DFT results

transition-state theory on ωB97M-V//r²SCAN+rVV10 run on α-cristobalite SiO2(101) surface with 2.4 trimethylsiloxy groups/nm² and 2.4 OH/nm², etch step (*O)Si(CH3)3 + HF(g) → (*O)SiF(CH3)2 + CH4(g) (HF replacing CH3), 1.63 nm² supercell (remark: r2SCAN+rVV10 missed its lab check on barriers) finished: log10 of the reaction rate per free site (s⁻¹) from the gas at 1 Torr and 25 °C = -20.3, log10 of the reaction rate per free site (s⁻¹) from the gas at 1 Torr and 250 °C = -10.6, log10 of the reaction rate per free site (s⁻¹) from the gas at 1 Torr and 600 °C = -5.3, log10 of the first-order rate constant in s⁻¹ for reaction of the adsorbed reactant at 25 °C = -16.0, log10 of the first-order rate constant in s⁻¹ for reaction of the adsorbed reactant at 250 °C = -4.1, log10 of the first-order rate constant in s⁻¹ for reaction of the adsorbed reactant at 600 °C = 2.2
transition-state theory on HSE06-D3(BJ)//r²SCAN+rVV10 run on Si0.5Ge0.5(100)-(2×1) surface, each dimer atom capped by one H, etch step H2O2(g) → H2O (near the surface, with no covalent bond to it) + O (on its neighbour Si and the site's own Ge), with the surface's Si-Ge (the named bond) parted (the first reaction of H2O2 near the Ge-Si dimer bond of (*Ge)2(*SiH)GeH), 1.22 nm² supercell (remark: r2SCAN+rVV10 missed its lab check on barriers; another bond may react more easily; one random arrangement of the alloy) finished: log10 of the reaction rate per free site (s⁻¹) from the gas at 1 Torr and 25 °C = -12.5, log10 of the reaction rate per free site (s⁻¹) from the gas at 1 Torr and 250 °C = -6.1, log10 of the reaction rate per free site (s⁻¹) from the gas at 1 Torr and 600 °C = -2.4, log10 of the first-order rate constant in s⁻¹ for reaction of the adsorbed reactant at 25 °C = -5.7, log10 of the first-order rate constant in s⁻¹ for reaction of the adsorbed reactant at 250 °C = 1.8
transition-state theory on rev-vdW-DF2//r²SCAN+rVV10 run on hydroxylated m-HfO2(-111) with 2.3 terminal and 2.3 bridging OH groups per nm², reaction O-Hf(NEt2)3* + H2O → O-Hf(NEt2)2(OH)* + HNEt2 (co-reactant's ligand exchange; following O-H* + Hf(NEt2)4 → O-Hf(NEt2)3* + HNEt2; the grafted Hf is bonded to two O of the surface), 1.31 nm² supercell (remark: r2SCAN+rVV10 missed its lab check on barriers; a higher saddle may lie on the way; the barrier may be largely the molecule's release from another site) finished: log10 of the reaction rate per free site in s⁻¹ from the gas at 1 Torr and 300 °C = -2.3, log10 of the reaction rate per free site in s⁻¹ from the gas at 1 Torr and 400 °C = -1.7, log₁₀ of the first-order rate constant for reaction from the adsorbed state, in s⁻¹, at 100 °C = -7.6, log₁₀ of the first-order rate constant for reaction from the adsorbed state, in s⁻¹, at 200 °C = -3.3, log₁₀ of the first-order rate constant for reaction from the adsorbed state, in s⁻¹, at 300 °C = -0.5, log₁₀ of the first-order rate constant for reaction from the adsorbed state, in s⁻¹, at 400 °C = 1.5
transition-state theory on rev-vdW-DF2//r²SCAN+rVV10 run on clean Si(001)-2×1, calculated in a cell of four dimers, reaction SiH3CH3(g) → SiH2CH3* + H* (dissociative adsorption) at the two atoms of one dimer (bare Si and bare Si), 1.18 nm² cell (remark: r2SCAN+rVV10 missed its lab check on barriers) finished: log10 of the reaction rate per free site in s⁻¹ from the gas at 1 Torr and 400 °C = 2.7, log10 of the reaction rate per free site in s⁻¹ from the gas at 1 Torr and 600 °C = 2.6, log10 of the reaction rate per free site in s⁻¹ from the gas at 1 Torr and 800 °C = 2.5, log10 of the reaction rate per free site in s⁻¹ from the gas at 1 Torr and 1000 °C = 2.5, log₁₀ of the first-order rate constant for reaction from the adsorbed state, in s⁻¹, at 400 °C = 9.6, log₁₀ of the first-order rate constant for reaction from the adsorbed state, in s⁻¹, at 600 °C = 10.2
transition-state theory on rev-vdW-DF2//r²SCAN+rVV10 run on clean Ge(001)-2×1, reaction SiH4(g) → SiH3* + H* (dissociative adsorption) at the two atoms of one dimer (bare Ge and bare Ge), 2.56 nm² cell (remark: r2SCAN+rVV10 missed its lab check on barriers) finished: log10 of the reaction rate per free site in s⁻¹ from the gas at 1 Torr and 300 °C = -0.6, log10 of the reaction rate per free site in s⁻¹ from the gas at 1 Torr and 400 °C = 0.0, log10 of the reaction rate per free site in s⁻¹ from the gas at 1 Torr and 500 °C = 0.4, log₁₀ of the first-order rate constant for reaction from the adsorbed state, in s⁻¹, at 300 °C = 6.6, log₁₀ of the first-order rate constant for reaction from the adsorbed state, in s⁻¹, at 400 °C = 7.4, log₁₀ of the first-order rate constant for reaction from the adsorbed state, in s⁻¹, at 500 °C = 8.0
transition-state theory on HSE06-D3(BJ)//r²SCAN+rVV10 with a CCSD(T) cluster correction run on (0001) surface of β-Si3N4 terminated by NH2 (6.0 nm⁻²) and NH (6.0 nm⁻²), etch step (*N)2(*NH)SnF + HF(g) → (*N)2SnF2···*NH2 (HF adding across the Sn-N back bond (to *NH); Sn in place of the reacting Si atom), cell area 1.50 nm² (remark: r2SCAN+rVV10 missed its lab check on barriers; the saddle may be that of another motion) finished: log10 of the reaction rate per free site in s⁻¹ from the gas phase at 1 Torr and 250 °C = 0.7, log10 of the reaction rate per free site in s⁻¹ from the gas phase at 1 Torr and 600 °C = 1.3, base-10 logarithm of the first-order rate constant in s⁻¹ for reaction of the adsorbed reactant at 25 °C = -2.1, base-10 logarithm of the first-order rate constant in s⁻¹ for reaction of the adsorbed reactant at 250 °C = 4.0, base-10 logarithm of the first-order rate constant in s⁻¹ for reaction of the adsorbed reactant at 600 °C = 7.3
transition-state theory on r²SCAN+rVV10 run on hydroxylated monoclinic ZrO2(-111), with 4.5 bridging OH per nm², reaction O-H* + InMe3 → O-InMe2* + CH4 (first ligand exchange), cell area 1.33 nm² (remark: this method missed its lab check on barriers) finished: log10 of the reaction rate per free site (s⁻¹) from the gas phase at 1 Torr and 400 °C = 4.5, log10 of the first-order rate constant in s⁻¹ for barrier crossing from the adsorbed state at 100 °C = 3.9, log10 of the first-order rate constant in s⁻¹ for barrier crossing from the adsorbed state at 200 °C = 5.9, log10 of the first-order rate constant in s⁻¹ for barrier crossing from the adsorbed state at 300 °C = 7.2, log10 of the first-order rate constant in s⁻¹ for barrier crossing from the adsorbed state at 400 °C = 8.1
transition-state theory on HSE06-D3(BJ)//r²SCAN+rVV10 run on otherwise H-covered 4H-SiC(000-1), reaction SiCl3CH3(g) → SiCl2CH3* + Cl* (dissociative adsorption) at two neighbouring top atoms (bare C and bare C), 0.98 nm² cell (remark: r2SCAN+rVV10 missed its lab check on barriers; a spin crossing wasn't calculated) finished: log10 of the reaction rate per free site in s⁻¹ from the gas at 1 Torr and 1100 °C = -0.6, log10 of the reaction rate per free site in s⁻¹ from the gas at 1 Torr and 1350 °C = -0.2, log10 of the reaction rate per free site in s⁻¹ from the gas at 1 Torr and 1600 °C = 0.1, log₁₀ of the first-order rate constant for reaction from the adsorbed state, in s⁻¹, at 1100 °C = 8.1, log₁₀ of the first-order rate constant for reaction from the adsorbed state, in s⁻¹, at 1350 °C = 8.7, log₁₀ of the first-order rate constant for reaction from the adsorbed state, in s⁻¹, at 1600 °C = 9.1